Calculated properties

Calculations on a substitutional nickel impurity at the zinc site (site 3 of 3) in Ca2PdZn4Si3 (calcium palladium zinc silicide) in P-4m2 (1 of 12 replaced) with HSE yield a substitution energy of 0.0 eV.
With GGA-PBEsol, we obtain for the (11-20) surface of SrAuP in P-6m2 (10.6 Å film) a calculated electronic band gap of 0.0 eV.
Calculations on a (100)-oriented surface of Ag2GeS2Se in Cmc21 (d_slab = 11.8 Å) with HSE yield a calculated electronic band gap of 2.0 eV.
With evGW0@r²SCAN, we obtain for a neutral sulfur self-interstitial in LaAuS2 (lanthanum gold sulfide) in Pc (simulation box of 32 atoms) a calculated width of the largest electronic gap close to E_F of 2.853 eV and a calculated HOMO-LUMO energy gap ΔE_HL of 2.853 eV.
With BEEF-vdW, we obtain for a substitutional cadmium impurity at the tin site in Ca3Ir4Sn4 intermetallic in I-42m (1 of 12 replaced) a substitution energy of 1.2 eV.
With r²SCAN, we obtain for a (001)-oriented surface of ZrIr2Si (zirconium iridium silicide) in Cmcm (d_slab = 3.4 Å) an E_surf of 3.2 J m-2.
With PET-OMat-S (machine-learned potential), we obtain for a neutral Mg-on-Rh antisite in MgRhCo2C in P4/mmm (30-atom cell, from the pure elements) an E_form of 0.8 eV.
With SevenNet-l3i5 (machine-learned potential), we obtain for PbSe2 in Pa-3 a formation energy from the elements of -0.3 eV/atom.